Computed values

ordered Mg₂Cd₀.₅Hg₀.₅BeSe₄ [Pm]; PET-MAD-S 1.6 (machine-learned potential); B0: 50 GPa
keatite (silica), +3.6% shear strain between [001] and [110]; GGA-PBEsol; average nearest-neighbor distance ⟨dNN⟩: 1.617 Å; minimum first-shell coordination distance d_min of Si: 1.612 Å; distance from silicon to the furthest atom in its first coordination sphere: 1.631 Å
SrLa2S2F4 [I4/mmm]; r²SCAN; wavenumber of the lowest-lying optical phonon at the Brillouin zone centre (negative if imaginary): 74.29 cm-1
Y-Ti-Cu compound Y₂TiCu₆ [P6/mmm]; PET-OMat-S (machine-learned potential); isotropic shear modulus μ (Hill approximation): 21.16 GPa; Young's modulus (Voigt–Reuss–Hill average): 58.58 GPa; elastic constant C11: 147.5 GPa; elastic constant C12: 108.3 GPa; elastic constant C13: 58.72 GPa; elastic constant C33: 83.36 GPa
carbon dioxide [Pbcn]; rVV10; ΔE relative to P42/mnm: 5.57 meV/atom
V-Mn-Ir-Rh compound VMnIrRh [Pmmm], +4.5% biaxial strain in the (001) plane, other dimensions held; GGA-PBEsol (remark: doubtful); atomic orbital magnetic moment (most magnetic element): 0.040 μB; ΔE vs. the undeformed cell: 86.74 meV/atom; mean in-plane stress σ∥ (positive = tensile): 21.17 GPa
parascandolaite (potassium magnesium fluoride); r²SCAN; ΔEf: -3.61 eV per atom
La-Y-In compound La₃YIn₄ [P4/mmm]; r²SCAN; calculated bandgap: 0.00 eV